First-principles data

Ba2MnFeO6 [P4/mmm] (+3% biaxial strain in the (001) plane) was studied in LDA, where its magnetization M equals 0.7 μB per atom.
Within PET-MAD-S 1.6 (machine-learned potential), cementite-type Ni₃C is found to have a cell volume per atom of 9 Å³ per atom.
NbVO₄ [Cmmm, #65] (+2.25% biaxial strain in the (001) plane) was studied in MACE-MPA-0 (machine-learned potential) (remark: not the ground state), where its E_strained − E_unstrained equals 8.996 meV atom⁻¹ and its avg. in-plane stress (+ = tension) equals 5.448 GPa.
GaAlBN3 [P3m1] was studied in PET-MAD-S 1.6 (machine-learned potential), where its lowest zone-center optical phonon frequency (negative if imaginary) equals 150.2 cm⁻¹.